DFT results

According to r2SCAN + spin-orbit coupling + Boltzmann transport with a constant mean free path, mitrofanovite Pt3Te4 (R-3m) (r2SCAN structure) (remark: the same calculation in r2SCAN missed its lab check; without dispersion, so weakly bound layers or chains may lie too far apart; so anisotropic that a polycrystal's value can lie far from the mean) has a Hall carrier density at 295 K from the absolute value of the average Hall coefficient of 1.47 ×10²² cm⁻³ and a Hall mobility per nanometre of carrier mean free path (T = 295 K) of 1.87 cm²/(V s).